Task: estimate the rev-vdW-DF2 result for subsurface chlorine occupying an interstitial position in Si-terminated TaSi₂(101̄2) (areal chlorine concentration 1.0 nm⁻², lowest-energy configuration with the atom in the first 2.15 Å below the surface) (remark: a host atom moved far off its site; metastable, as a structure with a displaced host atom lies over 1 eV lower).
Answer: Cl height above the topmost atoms of the clean surface -2.85 Å, Cl–Ta NN distance 2.30 Å, Cl–Si NN distance 2.59 Å and atoms-in-molecules (AIM) charge of chlorine -0.76 e